Calculated properties

1. InGaN2 (I-42d): PBEsol ΔE_f -0.30 eV/atom
2. ZrRuRhZn (Pmmm): r2SCAN+rVV10 ΔE_f -0.60 eV/atom
3. InAl3AsSb3 (Amm2): rev-vdW-DF2 ΔE_f -0.22 eV/atom
4. Ga6N2PAs3 (P3m1): HSE06 (remark: doubtful: it includes the strain energy of another functional's geometry) ΔE_f -0.21 eV/atom
5. BaSrPdAg (Amm2): r2SCAN+SOC ΔE_f -0.43 eV/atom
6. Ga5In3P8 (P3m1): MACE-MPA-0 (machine-learned potential) ΔE_f -0.32 eV/atom
7. AgAlSnTe3S (P1): r2SCAN ΔE_f -0.42 eV/atom
8. CuSn2 (Fm-3m): SevenNet-0 (machine-learned potential) ΔE_f 0.02 eV/atom
9. In2Al5P3Bi4 (R3m): SevenNet-0 (machine-learned potential) ΔE_f -0.08 eV/atom
10. CaNiRuSi2 (I-4m2): MACE-MPA-0 (machine-learned potential) ΔE_f -0.70 eV/atom
11. W4MoC4 (I4/m): r2SCAN+rVV10 ΔE_f 0.10 eV/atom
12. TaTi3C2 (P-3m1): r2SCAN ΔE_f -0.74 eV/atom
13. Ba2AgO2Br (R-3m): PBEsol ΔE_f -2.06 eV/atom
14. Zr2TaRu6Sn3 (Cmmm): r2SCAN ΔE_f -0.41 eV/atom
15. Na2PdSe2 (Cmc21): r2SCAN ΔE_f -0.95 eV/atom
16. Cs4TlICl4 (I4/m): PBEsol ΔE_f -1.74 eV/atom
17. BaZnGa (Imm2): r2SCAN ΔE_f -0.37 eV/atom
18. Sr6Te5Se (C2/m): PBEsol ΔE_f -1.79 eV/atom
19. In2Al3AsBi4 (R3m): vdW-DF2 ΔE_f -0.10 eV/atom
20. Nb4PdAg (Cmmm): PBEsol ΔE_f -0.10 eV/atom
21. CaCu3B (P-6m2): MACE-MPA-0 (machine-learned potential) ΔE_f 0.15 eV/atom
22. Cs2NaNbSe4 (I-42m): SCAN ΔE_f -1.26 eV/atom
23. AlBiS2 (P2/c): PET-OMat-S (machine-learned potential) ΔE_f -0.74 eV/atom
24. Ag2In2TeSe3 (C2): MACE-MPA-0 (machine-learned potential) ΔE_f -0.41 eV/atom